* zinc-blende Ge₀.₅Si₀.₅, sulfur replacing germanium, growth conditions giving the lowest defect formation energy: r²SCAN with HSE06 band edges (remark: further charges may be stable) formation energy with the Fermi level at midgap 2.77 eV
* Y₂ZnO₄ [#12], (311)-oriented surface, 2 Y termination above ZnO₄, from the bulk band edges: r2SCAN EA 1.63 eV
* ordered GeSe₀.₇₅S₀.₂₅ [#2], fluorine replacing selenium, Wyckoff 2i, at 0.3 0.81 0.85 in direct coordinates: r²SCAN+rVV10 with HSE06 band edges charge-state transition level (+1/-1) referenced to the VBM 1.02 eV, charge-state transition level (+1/-1) under the CBM 0.44 eV
* Ti₃TaO₈ [#3], (001)-oriented surface, 2 O termination above Ti, Ti, 2 O, 2 O and Ti and, on the other side, 2 O termination above Ta: r2SCAN mean E_surf 1.39 J/m^2, mean surface stress (f_xx + f_yy)/2 (tension positive) 0.6 N/m